* h-BN, missing nitrogen atom paired with a silicon substitutional on boron (v_N–Si_B), at the measured lattice, charge +1, spin 1/2, about C2 symmetry, nucleus: B with 2 N at 1.41 to 1.42 Å, with the most spin, mean of 2 alike: HSE06 hybrid DFT (remark: the sign means little, as η is near 1) ¹¹B nuclear quadrupole coupling eQV_zz/h 3.35 MHz, electric field gradient asymmetry parameter 0.90